Computed values

Compound	Symmetry	Functional	Result
orthorhombic AgPdSbO4	#74	DFT (r2SCAN)	electrons per atom (filled shells, Ag 4d) 9.9; band centre from the valence band top (filled shells, Ag 4d) -2.24 eV; electrons per atom (filled shells, Pd 4d) 8.6; band centre from the valence band top (filled shells, Pd 4d) -2.32 eV; electrons per atom (filled shells, Sb 5s) 0.8; band centre from the valence band top (filled shells, Sb 5s) -9.81 eV
trigonal Ag2FeCrO4	#164	r2SCAN+U	electrons per atom (filled shells, Ag 4d) 9.7; band centre from the valence band top (filled shells, Ag 4d) -3.55 eV; electrons per atom (filled shells, Fe 3d) 5.6; band centre from the valence band top (filled shells, Fe 3d) -6.48 eV; electrons per atom (filled shells, Cr 3d) 4.1; band centre from the valence band top (filled shells, Cr 3d) -2.41 eV
monoclinic Hg4Br	#12	r2SCAN+rVV10	electrons per atom (filled shells, Hg 5d) 10; band centre from the Fermi level (filled shells, Hg 5d) -6.99 eV; electrons per atom (filled shells, Br 4p) 5.7; band centre from the Fermi level (filled shells, Br 4p) -3.15 eV
Ba3Ni4In4	I-43m	DFT (r2SCAN)	electrons per atom (filled shells, Ba 5p) 5.9; band centre from the Fermi level (filled shells, Ba 5p) -13.83 eV; electrons per atom (filled shells, Ni 3d) 8.9; band centre from the Fermi level (filled shells, Ni 3d) -1.61 eV; electrons per atom (filled shells, In 5s) 1.5; band centre from the Fermi level (filled shells, In 5s) -5.49 eV
tetragonal LaCu2Au4	#139	DFT (r2SCAN)	electrons per atom (filled shells, La 5d) 2.3; band centre from the Fermi level (filled shells, La 5d) -3.49 eV; electrons per atom (filled shells, La 4f) 0.2; band centre from the Fermi level (filled shells, La 4f) -3.05 eV; electrons per atom (filled shells, Cu 3d) 9.8; band centre from the Fermi level (filled shells, Cu 3d) -2.31 eV
monoclinic Pd8SbTe2	#12	DFT (r2SCAN)	electrons per atom (filled shells, Te 5s) 1.7; band centre from the Fermi level (filled shells, Te 5s) -12.50 eV; electrons per atom (filled shells, Te 5p) 4.0; band centre from the Fermi level (filled shells, Te 5p) -4.88 eV
tetragonal ZnGaAlTe4	#82	r2SCAN+rVV10	electrons per atom (filled shells, Te 5s) 1.7; band centre from the valence band top (filled shells, Te 5s) -10.91 eV; electrons per atom (filled shells, Te 5p) 4.5; band centre from the valence band top (filled shells, Te 5p) -2.34 eV
trigonal CoGeIrO6	#163	r2SCAN+U	electrons per atom (filled shells, Co 3d) 7.1; band centre from the valence band top (filled shells, Co 3d) -2.94 eV; electrons per atom (filled shells, Ge 4s) 0.6; band centre from the valence band top (filled shells, Ge 4s) -8.04 eV; electrons per atom (filled shells, Ge 4p) 0.8; band centre from the valence band top (filled shells, Ge 4p) -5.67 eV
orthorhombic K4BaV2S8	#72	r2SCAN+rVV10	electrons per atom (filled shells, S 3p) 4.8; band centre from the valence band top (filled shells, S 3p) -1.78 eV
monoclinic Ta(NH3)3F5	#14	r2SCAN+rVV10	electrons per atom (filled shells, F 2p) 5.6; band centre from the valence band top (filled shells, F 2p) -2.31 eV
GdPtAl	Pnma	DFT (r2SCAN)	electrons per atom (filled shells, Gd 5d) 2.1; band centre from the Fermi level (filled shells, Gd 5d) -2.84 eV; electrons per atom (filled shells, Gd 4f) 7.1; band centre from the Fermi level (filled shells, Gd 4f) -5.35 eV; electrons per atom (filled shells, Pt 5d) 8.9; band centre from the Fermi level (filled shells, Pt 5d) -3.94 eV
monoclinic KZnNpO5	#15	DFT (r2SCAN)	electrons per atom (filled shells, Np 5f) 3.5; band centre from the valence band top (filled shells, Np 5f) -2.14 eV; electrons per atom (filled shells, O 2p) 4.7; band centre from the valence band top (filled shells, O 2p) -2.21 eV
tetragonal RbBa2AcF8	#119	DFT (r2SCAN)	electrons per atom (filled shells, Rb 4p) 6.0; band centre from the valence band top (filled shells, Rb 4p) -6.21 eV; electrons per atom (filled shells, Ba 5p) 5.9; band centre from the valence band top (filled shells, Ba 5p) -8.11 eV; electrons per atom (filled shells, Ac 6d) 0.8; band centre from the valence band top (filled shells, Ac 6d) -1.30 eV
cubic CaAg3O4	#223	DFT (r2SCAN)	electrons per atom (filled shells, Ag 4d) 9.4; band centre from the Fermi level (filled shells, Ag 4d) -4.48 eV; electrons per atom (filled shells, O 2p) 5.1; band centre from the Fermi level (filled shells, O 2p) -3.94 eV
monoclinic Ba6ZnIn3	#11	DFT (r2SCAN)	electrons per atom (filled shells, In 5p) 3.0; band centre from the Fermi level (filled shells, In 5p) -1.04 eV
Sr2Pt3AgBi4	P-4m2	r2SCAN+rVV10	electrons per atom (filled shells, Bi 6p) 3.6; band centre from the Fermi level (filled shells, Bi 6p) -3.37 eV
monoclinic H2SI2	#14	r2SCAN+rVV10	electrons per atom (filled shells, H 1s) 0.6; band centre from the valence band top (filled shells, H 1s) -6.00 eV; electrons per atom (filled shells, S 3p) 4.3; band centre from the valence band top (filled shells, S 3p) -4.19 eV; electrons per atom (filled shells, I 5p) 5.1; band centre from the valence band top (filled shells, I 5p) -1.61 eV
monoclinic C12H10Br2Se2	#4	r2SCAN+rVV10	electrons per atom (filled shells, C 2p) 3.1; electrons per atom (filled shells, H 1s) 0.7; band centre from the valence band top (filled shells, H 1s) -5.89 eV; electrons per atom (filled shells, Se 4p) 3.8; electrons per atom (filled shells, Br 4p) 5.3; band centre from the valence band top (filled shells, Br 4p) -2.10 eV
CoTiV4O12	C2	r2SCAN+U	electrons per atom (filled shells, Co 3d) 7.1; band centre from the valence band top (filled shells, Co 3d) -3.27 eV; electrons per atom (filled shells, Ti 3d) 1.8; band centre from the valence band top (filled shells, Ti 3d) -4.85 eV; electrons per atom (filled shells, V 3d) 2.9; band centre from the valence band top (filled shells, V 3d) -4.29 eV
monoclinic Tl2Sc2PaSe6	#12	r2SCAN+rVV10	electrons per atom (filled shells, Tl 6s) 1.9; band centre from the valence band top (filled shells, Tl 6s) -5.56 eV; electrons per atom (filled shells, Tl 6p) 0.9; electrons per atom (filled shells, Sc 3d) 1.6; electrons per atom (filled shells, Pa 6d) 2.5; electrons per atom (filled shells, Pa 5f) 1.8
ZnMn2Te4	Fd-3m	r2SCAN+rVV10	electrons per atom (filled shells, Te 5p) 4.7; band centre from the Fermi level (filled shells, Te 5p) -2.87 eV
orthorhombic Ba2GaSn2	#38	DFT (r2SCAN)	electrons per atom (filled shells, Ba 5p) 6.0; band centre from the Fermi level (filled shells, Ba 5p) -13.89 eV; electrons per atom (filled shells, Ga 4s) 1.3; band centre from the Fermi level (filled shells, Ga 4s) -6.20 eV; electrons per atom (filled shells, Ga 4p) 2.5; band centre from the Fermi level (filled shells, Ga 4p) -2.48 eV
monoclinic gadolinium metaborate	#15	DFT (r2SCAN)	electrons per atom (filled shells, O 2p) 4.9; band centre from the valence band top (filled shells, O 2p) -3.27 eV
monoclinic BaPdZrTe3	#11	r2SCAN+rVV10	electrons per atom (filled shells, Te 5s) 1.8; band centre from the Fermi level (filled shells, Te 5s) -11.59 eV; electrons per atom (filled shells, Te 5p) 4.7; band centre from the Fermi level (filled shells, Te 5p) -3.26 eV